Simulation summary

With hybrid DFT (HSE06), we obtain for a La-on-Al substitution adjacent to a Ca-on-Al substitution in alpha-aluminum(III) oxide (space group R3̄c) (charge 0, spin 1/2, about C1 symmetry, nucleus: Al with 6 O at 1.86 to 1.99 Å, 1.86 Å from the atom with the most spin) an atomic spin population (Voronoi partitioning) of -0.005 electrons, a Ns↑ − Ns↓ in the atom's PAW sphere of -0.001 electrons, a p-orbital spin population in the atom's PAW sphere of -0.003 electrons and a d contribution to the site's PAW-sphere spin magnetisation of -0.001 electrons.

Calculations on the Zn interstitial in zinc-blende SiGe (an ordered alloy, charge +1, spin 1/2, about Td symmetry, nucleus: Si with 4 Ge at 2.40 Å, 7.22 Å from the atom with the most spin, mean of 4 alike) with PBEsol on HSE06 geometries (remark: another electronic state than HSE06's; not a gapped ground state in this method) yield an atomic spin population (Voronoi partitioning) of 0.004 electrons.

With DD-PBE0 on HSE06 geometries, we obtain for a Lu-on-Hf substitution adjacent to a F-on-O substitution in monoclinic hafnium(IV) oxide (space group P2₁/c) (charge -1, spin 1/2, on the O site with 3 Hf at a mean 2.08 Å, about C1 symmetry, nucleus: Hf with 7 O at 2.04 to 2.24 Å, 3.53 Å from the atom with the most spin) an atomic spin population (Voronoi partitioning) of 0.010 electrons.

With r2SCAN on HSE06 geometries, we obtain for Bi on a lattice site in elemental silicon-I (charge 0, spin 1/2, about Td symmetry, nucleus: Si with 3 Si at 2.33 Å and 1 Bi at 2.63 Å, with the most spin, mean of 4 alike) (remark: the cell is far too small for this state) an atomic spin population (Voronoi partitioning) of 0.054 electrons.